Computed values

* CsVSe2 (C2/c, #15): PET-OMat-S (machine-learned potential) V/N 35.1 Å^3/atom
* ordered In0.2Al0.8P (I-4m2, #119): r²SCAN V/N 21.5 Å^3/atom
* CaHfSi2O7 (C2, #5): LDA (remark: doubtful: it includes the strain energy of another functional's geometry) E_f -3.51 eV/atom
* ordered Ba0.25Sr0.75O (Pm-3m, #221): r2SCAN+D3(BJ)-ATM static relative permittivity 29.3